Computed values

Compound  Symmetry  System  Method  Remark  Result
AlGaScN3  I4mm  pressure: 16 GPa  DD-RSH-CAM  -  calculated band gap Eg 2.02 eV
Mo3Ti3Ge2Si  P-62m  -  r2SCAN+SOC  -  mean density of states in a window of roughly ±0.2 eV centred on EF 0.746 states/eV per atom
Bi2STeCl2  P3m1  under uniaxial strain of -1% in the [0001] direction  r2SCAN+D3(BJ)  -  cell volume per atom 30.4 Å³ per atom
Ba2Sr2AsSbCl2  P2/m  -  r2SCAN meta-GGA  without LO-TO splitting  maximum zone-center phonon frequency (no LO-TO splitting) 152 1/cm
AlAuS2  P2/c  under uniaxial strain of +2.25% in the [001] direction  DFT (PBEsol)  -  cell volume per atom 18.7 Å³ per atom
VLi2RbO4  I-42m  at the lattice parameters of KLi2VO4  BLYP  -  direction-averaged optical dielectric constant 3.267; static refractive index n(0) averaged over directions 1.808; ne − no 0.050
LuNbO4  Cmcm  -  r2SCAN meta-GGA  -  wavenumber of the lowest-lying optical phonon at the Brillouin zone centre (negative if imaginary) 87.87 1/cm; direction-averaged optical dielectric constant 3.550; static refractive index n(0) averaged over directions 1.884
Cu4RuTi  F-43m  -  HSE12  -  cell volume per atom 12.6 Å³ per atom
ZnNi5Se  P4/mmm  -  SevenNet-l3i5 (machine-learned potential)  -  cell volume per atom 12.6 Å³ per atom
Hf2SrRa2O7  I4/mmm  at the lattice parameters of Ba2SrHf2O7  HISS+SOC  -  calculated band gap Eg 5.68 eV
sulphur (S)  P3221  under +1.2% shear between [1-100] and [11-20]  r2SCAN+D3(BJ)  -  wavenumber of the lowest-lying optical phonon at the Brillouin zone centre (negative if imaginary) 21.83 1/cm
CdMnFr2BrCl5  Cm  -  HSE06 hybrid DFT  -  formation energy -1.70 eV per atom